With HSE06@PBE, we obtain for orthorhombic ordered Mg₀.₆Zn₀.₄S (Immm) (-1% uniaxial strain along [010]) a calculated minimum direct energy gap of 2.297 eV.